Calculated properties

Mo(110)-(2×1)-O surface, 0.5 ML O in threefold hollows, band of the antisymmetric C-H stretch of CH3 bonded to Si (6 modes per cell) at the reacting site after the step SiMe3(NMe2) → SiMe3* + NMe2*, cell covering 1.1 square nanometres / rev-vdW-DF2 (remark: such values missed their lab check in r2SCAN+rVV10; the product may have lower forms) / intensity-weighted centroid of the harmonic frequencies 3000 cm^-1